First-principles data

According to HSE06-D3(BJ)//r2SCAN+rVV10, the ligand transfer F* + BBr3 → Br* + BFBr2, which hands Br to a top In atom (originally bonded to 6 F) on InF3(01-12) (1.17 nm² cell) (remark: not checked against measurements) has an adsorption energy before reaction (negative if bound) of -1.70 eV, a reaction energy (from the separated reactants to the separated products) of -1.27 eV and a reaction energy (from the separated reactants to the adsorbed products, before desorption) of -1.34 eV.
At the r2SCAN-D4//ωB97X-D3(BJ) level, the product complex of the gas-phase ligand exchange Ir(hfac)(CO)2 + Al(CH3)3 → Ir(CH3)(CO)2 + Al(hfac)(CH3)2 (singlet; hfac: hexafluoroacetylacetonate) (remark: not checked against measurements) shows an enthalpy at 298 K relative to the separated reactants of -191.1 kJ/mol.
At the harmonic transition-state theory on r2SCAN+rVV10//rev-vdW-DF2 level, dissociation of adsorbed CH3 into CH2* and H* on Al-terminated NiAl(100) (remark: the same calculation in rev-vdW-DF2 missed its lab check on barriers) shows a log10 of the forward rate constant in s⁻¹ (200 °C) of -0.9, a log10 of the forward rate constant in s⁻¹ (300 °C) of 1.4, a log10 of the forward rate constant in s⁻¹ (400 °C) of 2.9 and a log10 of the backward rate constant in s⁻¹ (300 °C, per site at unit coverages) of -0.1.
According to r2SCAN+rVV10, PH3 on an AlN(0001) slab with OH on three out of four top Al atoms and H2O on the others (molecular adsorption, coverage 1.00 nm⁻²) (remark: the slab has an unscreened polarization field; the surface is metastable, as it has a lower form) has a shortest nonbonded distance from adsorbate P to surface H of 2.49 Å and a largest change in P-H bond length on adsorption of -0.005 Å.